DFT results

amorphous SiO₂ surface with an OH density of 4.1 nm⁻², reaction O-[C4H12NSi]* + HfCp2Me2 → O-Hf(C5H5)2Me* + [C4H12NSi]Me (HfCp2Me2 = bis(cyclopentadienyl)dimethylhafnium) at a full inhibitor layer of bis(dimethylamino)dimethylsilane (bound by SiMe2(NMe2)2 + H* → SiC4H12N* + C2H7N; 2.1 per nm²), 1.45 nm² periodic slab, gas held at 10 Pa by transition-state theory on r2SCAN+rVV10 (remark: not checked against measurements; a higher saddle may lie on the way; from a constrained structure, not a true saddle; one patch of a glass that a learned potential made; the slab has a lower form; with estimated vibrations) => log10(net TOF / s⁻¹) at 150 °C, without competing reactions -27.2, log10(net TOF / s⁻¹) at 250 °C, without competing reactions -22.5, log10(net TOF / s⁻¹) at 350 °C, without competing reactions -19.3